formula & symmetry & functional & mean on site force constant (Cd) [N/m] & mean on site force constant (O) [N/m] & mean on site force constant (Se) [N/m] \\
\hline
Cd2 O1 Se1 & Pnma & r2SCAN & 102 & 139 & 87 \\